Calculated properties

r2SCAN meta-GGA run on Pb4CdTe5 (space group C2/m), at 4.5 GPa finished: volume = 30.8 Å³/atom
MACE-MPA-0 (machine-learned potential) run on LaFe2Ga (space group P63/mmc, no. 194) finished: volume = 19.5 Å³/atom
HSEsol run on BaPdZn3 (space group Pm-3m, no. 221) finished: volume = 23.0 Å³/atom
PET-OMAD-S (machine-learned potential) run on Sr2Pd2Ag (space group Immm, no. 71) finished: volume = 23.5 Å³/atom
DFT (PBEsol) run on Au4ZrS4 (space group I-42m, no. 121) finished: volume = 21.8 Å³/atom
r2SCAN+D3(BJ) run on SnP (space group R-3m, no. 166) finished: volume = 26.7 Å³/atom
DFT (PBEsol) run on BaPdRhGe2 (space group F222), at 0.5 GPa finished: volume = 20.9 Å³/atom
r2SCAN meta-GGA run on Ag5Zn3 (space group P4/mmm, no. 123) finished: volume = 16.1 Å³/atom
r2SCAN meta-GGA run on PtAgF6 (space group R-3, no. 148) finished: volume = 13.6 Å³/atom
rev-vdW-DF2 run on TiVSn2S8 (space group P2/m), +2% biaxial strain in the (001) plane finished: volume = 21.2 Å³/atom
r2SCAN meta-GGA run on TaHf7N4 (space group P3m1, no. 156), (0001) in-plane biaxial strain of +1.6% finished: volume = 15.5 Å³/atom
DFT (PBEsol) run on La2Cd2Ge (space group Cmcm, no. 63) finished: volume = 27.2 Å³/atom
DFT (PBEsol) run on Hf2InC MAX phase, -1% [1-100] uniaxial strain finished: volume = 17.1 Å³/atom
r2SCAN meta-GGA run on Ti3NbCu3 (space group R3m, no. 160) finished: volume = 15.2 Å³/atom
PET-OMat-S (machine-learned potential) run on Zr3Co2PdAl3 (space group P-62m, no. 189) finished: volume = 16.5 Å³/atom
MACE-MPA-0 (machine-learned potential) run on NiCuO6 (space group R-3, no. 148) finished: volume = 9.8 Å³/atom